crystal; symmetry; functional; remark; energy of formation [eV/atom]; experiment
orthorhombic Ge2SbSe2I3; Cmcm, orthorhombic; rev-vdW-DF2; -; -0.38; -
rock-salt CsBr; Fm-3m; PET-MAD-S 1.6 (machine-learned potential); -; -2.13; CsBr (Pm-3m): formation enthalpy = -395 kJ/mol (298 K)
tetragonal stannous fluoride; P42/mnm, tetragonal; r²SCAN; doubtful: it includes the strain energy of another functional's geometry; -2.23; SnF2 (monoclinic, C2/c): formation enthalpy = -649 kJ/mol
monoclinic titanium orthosilicate; P21/c, monoclinic; PBEsol; -; -2.92; -